| formula | space group | method | result |
|---|---|---|---|
| C₈H₆CdClN₃O₃S | P2₁ | r2SCAN+rVV10 | average atomic basin volume of cadmium from Bader analysis 15.0 Å^3; average atomic basin volume of carbon from Bader analysis 10.6 Å^3; average atomic basin volume of oxygen from Bader analysis 16.8 Å^3; average atomic basin volume of nitrogen from Bader analysis 12.6 Å^3; average atomic basin volume of hydrogen from Bader analysis 5.5 Å^3; average atomic basin volume of sulfur from Bader analysis 5.1 Å^3 |
| C₁₂H₁₈O₂S | C2 | r2SCAN+rVV10 | average atomic basin volume of carbon from Bader analysis 9.8 Å^3; average atomic basin volume of hydrogen from Bader analysis 6.5 Å^3; average atomic basin volume of oxygen from Bader analysis 17.1 Å^3; average atomic basin volume of sulfur from Bader analysis 17.4 Å^3 |
| C₃LaMo₂Y | Cm | r²SCAN | average atomic basin volume of lanthanum from Bader analysis 20.7 Å^3; average atomic basin volume of yttrium from Bader analysis 15.5 Å^3; average atomic basin volume of molybdenum from Bader analysis 16.3 Å^3; average atomic basin volume of carbon from Bader analysis 14.2 Å^3 |
| Ba4Pd3Cu | Pmm2 | r²SCAN | average atomic basin volume of barium from Bader analysis 30.5 Å^3; average atomic basin volume of palladium from Bader analysis 32.9 Å^3; average atomic basin volume of copper from Bader analysis 28.3 Å^3 |